Simulation summary

crystal	space group	case	functional	remark	result
deprotonation of [Fe(C6H6O7)(H2O)3] to [Fe(C6H5O7)(H2O)3]⁻ and H⁺ in aqueous solution	-	ligand, in any protonation state: citrate	ωB97M-V/SMD//B3LYP-D4 with no outer waters and a literature proton hydration energy	this method missed its lab check; the method's mean absolute error on like measurements is 4.1 log units	pK_a at 25 °C 2.7; standard-state reaction Gibbs free energy (25 °C) 15.4 kJ/mol
amorphous indium zinc oxide with an atomic In:Zn ratio of 5:1	-	O atom (of those within 4 Å) whose 1s level changes most at interstitial H (charge -1)	LAK on r2SCAN geometries	such values missed their lab check; a learned potential made the glass; some sites aren't minima in HSE06; some sites include a lasting rearrangement of the glass; most sites probably have a lower form	mean abs(C_Q) of ¹⁷O over 7 sites coordinated by 4 In 2.70 MHz
the reaction Rh(CH2CHCH2)(CO)2* → Rh(CH2CHCH2)(CO)* + CO* on Si-terminated MnP-type RhSi(011) (axes b < a < c) precovered with 12.6 Si per nm²	-	1.58 nm² cell	harmonic transition-state theory on RPBE//rev-vdW-DF2	the barrier may be too high, as the path starts above the reactants' lowest state; the search may have missed a lower arrangement of the layer; may be too fast, as any rise to the separated fragments isn't counted	log₁₀ of the surface reaction probability per collision from the gas phase at 300 °C -11.6
bare Ge(100), with buckled dimers (p(2×2))	-	C atom (bonded to N and 2 C; one of 2 alike) of intact adsorbed benzotriazole, coverage 0.78 per nm²	r2SCAN ΔSCF on r2SCAN+rVV10 geometries	its lab check passed, but had no case like this; less sure, as electrons probably drifted into a level that the hole pulls down	BE(C 1s) relative to E_vac of the surface prior to adsorption (single-line experimental calibration) 291.34 eV
alpha-alumina	-	F-Ca pair (F_O–Ca_Al), charge +1, spin 1/2, about C1 symmetry, nucleus: Al with 6 O at 1.83 to 1.98 Å, 3.28 Å from the atom with the most spin	PBEsol on HSE06 geometries	the isotropic part lacks core polarization	²⁷Al isotropic hyperfine coupling constant -9.04 MHz; axial part b of the aluminum-27 hyperfine interaction (A∥ = A_iso + 2b) 0.78 MHz
Sr adatom on a free-standing InSe monolayer containing a single top-layer Se vacancy	-	relaxed adsorption configuration, approached from below	r2SCAN+rVV10	-	Hirshfeld moment on Sr 0.00 μ_B; net magnetic moment (spin) 0.0 μ_B
Re on Ni's site in amorphous Ni55W45	-	mean over sites	RPBE on r2SCAN geometries	not checked against measurements; a learned potential made the glass; only 2 sites gave a value; sites were chosen for an easy hop of the host's atom	impurity–vacancy binding energy with a neighboring V_Ni (positive values mean attraction) -0.01 eV
Al8SbAs7	F-43m	interstitial P, an ordered alloy	r²SCAN	-	Q_Bader(P), q = +1 -0.97 e; Q_Bader(P), q = -1 -1.62 e
elementary step AlClF2* → AlClF* + F* on D0₂₃-type ZrAl3(110) with Al termination	-	-	optB88-vdW//rev-vdW-DF2	the same calculation in rev-vdW-DF2 missed its lab check	intrinsic activation energy of the surface step, from the adsorbed reactant 0.52 eV; apparent activation barrier, referenced to the gas-phase reactant -1.82 eV
IM2 in aqueous acid hydrolysis (H3O⁺) of the Si–O bond of the SiO2 model cluster SiF3–OSi(OH)3	-	2 further explicit waters, etchant at 1 mol/L, associative path; at this point: adduct	ωB97M-V/SMD//B3LYP-D4	-	Wiberg bond index (WBI) for the Si-O bond to the departing group 0.60; IAO charge on the central Si atom 1.98 e; q_IAO(leaving O) -1.04 e
beryllium telluride	F-43m	(110) surface, slab thickness 20.0 Å, 1×1 surface unit cell, geometry optimized, interplanar distance at the cut 2.00 Å, mixed Be/Te termination on both faces, Te at depth 2.16 Å from the uppermost atom	r²SCAN	-	outward displacement from the ideal bulk position -0.01 angstrom; in-plane shift Δr_∥ from the bulk lattice site 0.02 angstrom; QTAIM atomic charge -1.56 e; nearest Te–Be separation 2.376 angstrom
Ga2O3 with an amorphous structure	-	O atom (of a hydroxyl; neighbours Ga at 1.85 Å (which has 4 O), Ga at 1.93 Å (5 O); H at 1.021 Å; 1.02 Å from the defect) at interstitial H (charge +1; as a hydroxyl; nearest metals Ga at 2.3 Å, Ga at 2.3 Å, Ga at 2.5 Å, Ga at 2.5 Å and Ga at 3.1 Å), broadening width 1 eV, energies corrected to reproduce the experimental peak in ZnO	r2SCAN with half a core hole	not checked against measurements; a learned potential made the glass	absolute height of the 1st of 3 peaks in the oxygen K-edge absorption spectrum 0.70 Mb; O K-edge absorption cross section at the 2nd of 3 peaks 0.95 Mb; O K-edge XANES intensity at the top of peak 3 of 3 (as a cross section) 1.42 Mb
LaCl3(10-10) surface	-	reaction La* + 3 Cl* + 2 CH3COOH(g) → La vacancy + LaCl(CH3COO)2(g) + 2 HCl(g) at a top La atom (originally bonded to 8 Cl), 1.96 nm² surface cell	ωB97M-V//r2SCAN+rVV10	r2SCAN+rVV10 missed its lab check on which materials etch	overall reaction energy, normalized per atom removed 4.93 eV
amorphous In-Ga-Zn-O (In:Ga:Zn = 2:1:3)	-	O atom (bonded to 1 In, 1 Ga and 2 Zn at 1.94 to 2.17 Å), non-defective cell, melt-quench realization 4	r²SCAN	such values missed their lab check; a learned potential made the glass; the sign means little, as η is near 1	C_Q (e²qQ/h) of ¹⁷O 1.12 MHz; asymmetry parameter η of the electric field gradient tensor 0.95
amorphous-phase Y2O3	-	one triplet O2 molecule, at one cell's bottleneck, in a ring of 4 Y and 4 O atoms, centred 1.74 Å from the nearest atom of the undisturbed glass, closest contact O to O 2.08 Å	transition-state theory on r2SCAN+rVV10	not checked against measurements; a learned potential made the glass; the search can miss sites where the gas takes an electron or reacts; for the intact gas, which may also react with the glass; the gas is partly an ion, which semilocal DFT favours; some of the gas's spin passes to the glass; the barrier is only a lower bound for its path; uncertain by an order of magnitude or more; a real film may be far more permeable	log10 of that cell's dilute-gas permeability in mol/(m s Pa) at 25 °C -41.3; log10 of that cell's dilute-gas permeability in mol/(m s Pa) at 200 °C -32.0; log10 of that cell's dilute-gas permeability in mol/(m s Pa) at 400 °C -27.1
Cu(acac)2 adsorbed on Al-terminated θ-CuAl2(001) precovered with 10.9 O per nm²	-	1.83 nm² cell, acac: acetylacetonate	optB88-vdW//rev-vdW-DF2	the same calculation in rev-vdW-DF2 missed its lab check on clean surfaces; the surface itself rearranges; the layer rearranges into a lower form than its reference; an adsorbed state may be short-lived; it may split as it lands; the layer has a lower arrangement that the search missed; the clean surface was searched harder than the layer; it binds differently on the clean surface	change in E_ads with respect to the pristine surface (positive = less strongly bound) 0.27 eV
gas-phase protolysis Ti(NH2)CpCl2 + NH3 → Ti(NH2)2CpCl + HCl	-	-	ωB97X-D3(BJ)	-	d(Ti-Cl) for the reacting bond of reactant 1 2.24 angstrom; Ti–Cl Mayer bond order in the first reactant (reacting bond) 1.06; Hirshfeld charge of Ti in the first reactant 0.38 e; reacting H-N bond distance in reactant 2 1.01 angstrom; Mayer bond order of the reacting H-N bond in the second reactant 1.00
added Sb atom in a-Si:H (H content 10 at.%)	-	+1 charge state, Fermi level at the middle of the gap, averaged over supercells using the most stable site in each	r²SCAN	not checked against measurements; a learned potential made the glass; the glass settled further in some cells	solution energy relative to bulk Sb 0.02 eV; E_sol (ref. free Sb atom) -2.52 eV
hydroxylated wurtzite ZnO(0001), with 5.6 bridging OH per nm²	-	band of the Zn-O stretch of O bonded to Mo and Zn (2 modes per cell) at the reacting site after the step O-H* + MoO2Cl2 → O-MoO2Cl* + HCl, 1.1 nm² cell	r2SCAN+rVV10	not checked against measurements; the slab has an unscreened polarization field; the product may have lower forms	per-cell infrared absorption intensity for light polarized normal to the surface 17 km/mol
SiH2I2 on clean AlN(10-10)	-	coverage 1.08 per nm², reacted: split into SiH2I (on Al and N) and I (on Al), 1 I-Si bond opened	r2SCAN+rVV10	not checked against measurements; other products may be lower	reactive adsorption energy E_ads vs. gas-phase adsorbate (more negative = stronger binding) -3.90 eV
the reaction Ru(acac)3(g) + 7/3 BH3(g) → Ru(s) + 7/3 BH2OC(CH3)(CHC(CH3)(O))(g) + 4/3 C2H4(g) + 2/3 CO2(g) + 5/6 H2(g)	-	acac: acetylacetonate	ωB97M(2) with measured sublimation enthalpies	the same calculation in ωB97M-V missed its lab check	enthalpy of reaction at 298 K -4.18 eV
Al3Ni2	P-3m1	vacancy-assisted Pt migration, on the Al sublattice, in a pair with one Al vacancy	RPBE on r2SCAN geometries	not checked against measurements; an upper bound; activation energies built on it missed their lab check	migration barrier within the (001) plane 1.30 eV; upper bound on the migration barrier for three-dimensional diffusion 2.06 eV; maximum saddle-point energy of the dopant-moving jumps, with the lowest dopant–vacancy pair as zero 1.20 eV
zinc-blende gallium phosphide	-	Zn-Mg pair (Zn_Ga–Mg_Ga), charge -1, spin 1/2, about Cs symmetry, nucleus: Zn with 4 P at 2.34 to 2.40 Å, part of the defect, 2.36 Å from the atom with the most spin	HSE	probably depends on the cell's size; the isotropic part lacks core polarization	smallest-magnitude principal value of the ⁶⁷Zn hyperfine tensor -11.6 MHz; ⁶⁷Zn principal hyperfine coupling constant (intermediate in magnitude) -20.3 MHz; largest-magnitude principal value of the ⁶⁷Zn hyperfine tensor -23.6 MHz
one adsorbed Co atom on a (111)-oriented Pt substrate compressed by 1.5% along both in-plane directions	-	-	GGA-PBEsol	not checked against measurements	E_d (hopping, easiest direction) 0.223 eV
Si(100)(2×1) with two Cl atoms per dimer (one on each Si)	-	etch step (*Si)2(*SiCl)SiCl + ClF(g) → (*Si)2SiClF + *SiCl2 (ClF breaking the Si-Si dimer bond), 1.18 nm² surface cell	RPBE//r2SCAN+rVV10	r2SCAN+rVV10 missed its lab check on barriers; a lower path may exist; for an etchant aimed at that atom, though a free one may go elsewhere; the molecule's second half may instead land elsewhere or escape	reverse activation barrier 3.41 eV
XeF2 on clean In0.5Ga0.5As(110)	-	undissociated, 0.69 molecules/nm²	HSE06-D3//r2SCAN+rVV10	the same calculation in r2SCAN+rVV10 missed its lab check; the alloy is an ordered stand-in; at best metastable, as a reacted form is lower in r2SCAN+rVV10	adsorption energy, negative when adsorption is favourable -0.61 eV
acid dissociation [Y(C2H3O2)(H2O)6]²⁺ ⇌ [Y(C2H3O2)(OH)(H2O)5]⁺ + H⁺ in water	-	ligand, in any protonation state: acetate	ωB97M-V/SMD//B3LYP-D4 with 12 explicit outer waters	this method missed its lab check; the method's mean absolute error on like measurements is 1.6 log units	pK_a at 25 °C 7.7; standard-state reaction Gibbs free energy (25 °C) 44.1 kJ/mol
oxidation in aqueous solution of the Si-Si bond in SiHF-Si on an edge of a ten-silicon-atom cage capped with H, mimicking a (100) face, by H2O2 together with HF	-	stepwise oxidation mechanism, with 3 additional explicit waters, etchant as a preformed complex at 1 M	PBE0-D3(BJ)/SMD//B3LYP-D4	this method missed its lab check	Gibbs energy of activation at 25 °C taken as the largest increase from the reactants or any preceding minimum 58.1 kJ/mol; log10 of the pseudo-first-order Eyring rate constant per bond in s⁻¹ at 25 °C and 1 mol/L preassociated etchant 2.6
amorphous In-Ga-Zn oxide (In:Ga:Zn = 4:1:1)	-	In atom (bonded to 4 O; to 5 O without the defect; 2.47 Å from the defect) at an O vacancy (charge 0; the missing O was bonded to 4 In; nearest metals In at 2.0 Å, In at 2.1 Å, In at 2.5 Å, In at 2.7 Å and Ga at 3.4 Å)	r²SCAN	such values missed their lab check, which had only other elements; a learned potential made the glass	¹¹⁵In nuclear quadrupole coupling constant (C_Q) -262 MHz; asymmetry parameter η of the electric field gradient tensor 0.61
MgO(100) (clean surface)	-	F atom (in F5W; bonded to W, and to Mg of the surface; one of 3 alike) of the adsorbed product of the step WF6 → WF5* + F*, 0.71 nm⁻² coverage	HSE06 ΔSCF on r2SCAN+rVV10 geometries	not checked against measurements; the product may have lower forms	F 1s XPS chemical shift referenced to the F atom bonded to W in the free WF6 molecule -4.12 eV
SnF4(001) surface	-	reaction SnBr2* + F* + SiBr4(g) → SnBr3* + SiFBr3(g) at a top Sn atom (originally bonded to 6 F), 1.65 nm² surface cell	RPBE//r2SCAN+rVV10	not checked against measurements; a state may be metastable	energy of reaction for ligand uptake -0.58 eV
[Cd(C3H2O4)(OH)(H2O)3]− in water	-	distorted trigonal bipyramidal, singlet, ligand bound by 1 carboxyl O; ligand, in any protonation state: malonate	B3LYP-D4/C-PCM with no outer waters	-	largest harmonic wavenumber 3809 cm-1